When BaZnO2 [P3121] is calculated with hybrid DFT (HSE06), the computed least direct gap is 4.00 eV, the computed band gap with spin-orbit coupling is 3.97 eV, the density is 5.79 g/cm³ and the energy above competing phases is -16 meV/atom. When antipolar orthorhombic HfO2 is calculated with derived from HSE06, and from the study of self-trapping (r2SCAN, with the carrier's self-interaction removed), with any spin-orbit correction, the computed band gap, with any spin-orbit shift, less the depth of the self-trapped hole's level is 4.24 eV. We ran r2SCAN, against HSE06's band edges on a bismuth-for-silicon substitution (Bi_Si) in ZnCu2SiTe3S [Cm, no. 8] and found that its defect's donor level, below the conduction-band bottom is 0.93 eV, its defect's acceptor level, above the valence-band top is 0.49 eV, its defect's deepest level, from the nearer band edge is 0.49 eV, its peak of the defect's emission is 0.47 eV and its defect's classical barrier to capture is 0.36 eV. We ran DFT (r2SCAN) on a Ru3Ni3Ta2(112) slab [Pmmm, no. 47] and found that its surface energy is 2.62 J/m². When MgBeSe2 [Pna21] is calculated with DFT (r2SCAN), the net magnetic moment is 0.00 μB per atom. We ran DFT (r2SCAN) on TiHfCN [R3m, no. 160] and found that its bulk modulus is 264 GPa. When In15WSe16S8 [P1] is calculated with r2SCAN+rVV10, the volume is 32.3 Å³ per atom. When scheelite-type TcAgO4 is calculated with DFT (r2SCAN), the bulk modulus is 50 GPa. When orthorhombic perovskite RuCaO3 is calculated with DFT (r2SCAN), the elongation of the equilibrium shape is 1.01, the flatness of the equilibrium shape is 1.02, the mean surface energy of the equilibrium shape is 1.444 J/m², the formation energy of a 5 nm particle is -1.947 eV per atom and the sphericity of the equilibrium shape is 0.96. When Pb8Zr5Ti3O24 [Pm] is calculated with hybrid DFT (HSE06), the computed band gap with spin-orbit coupling is 3.35 eV. When the (310) surface of CeRh3B [Pm-3m] is calculated with r2SCAN+rVV10, the work function is 3.98 eV. When Zn3MgO4 [Pmn21, no. 31] is calculated with hybrid DFT (HSE06), the formation energy is -1.84 eV per atom.